{"compound": "O3 on graphite(0001)", "system": "associative (non-dissociative) adsorption at 0.77 nm⁻²", "method": "r2SCAN+rVV10", "adsorption energy, negative when adsorption is favourable [eV]": -0.43}
{"compound": "zinc blende ZnS", "system": "Sr_Zn center", "method": "DD-RSH-CAM", "remark": "not converged with the cell's size", "E_ZPL (electron capture, initial charge +1) [eV]": 3.48, "relaxation energy for electron capture in charge state +1 [eV]": 0.75, "mean energy of the phonons coupled to electron capture by a center of charge +1 [meV]": 25, "classical CC-diagram barrier to nonradiative electron trapping by a defect of charge +1 [eV]": 2.49, "emission maximum assuming radiative electron capture by a center of charge +1 [eV]": 2.73, "PL band width W(300 K) for electron capture by the +1 state [eV]": 0.48}
{"compound": "monoclinic P21/c HfO2 co-doped with Mg (6.25%) and Mo (6.25%) on the cation sublattice", "system": "relaxed lattice parameters and positions (zero stress), one Hf28Mg2Mo2O64 SQS, no configurational averaging", "method": "DFT (PBEsol)", "direction-averaged clamped-strain static permittivity": 20.2, "ε_min^S (static, smallest principal value)": 16.2, "intermediate principal value of the clamped static dielectric tensor": 21.2, "highest principal component of the static clamped-strain permittivity": 23.1}
{"compound": "amorphous InGaZnO_x (In/Ga/Zn molar ratio 1/3/6)", "system": "In atom (with a share of the trapped electrons; neighbours O at 2.06, 2.11 and 2.18 Å; nearest metal Ga at 2.63 Å; 1.62 Å from the defect) at an O vacancy (charge 0; the missing O was bonded to 1 In, 1 Ga and 2 Zn; nearest metals In at 1.6 Å, Ga at 1.9 Å, Zn at 2.1 Å, Zn at 2.1 Å and Zn at 3.5 Å)", "method": "HSE06 ΔSCF on r2SCAN geometries", "remark": "not checked against measurements; a learned potential made the glass", "In 3d core-level binding energy shift relative to the In average in the defect-free film [eV]": 0.11}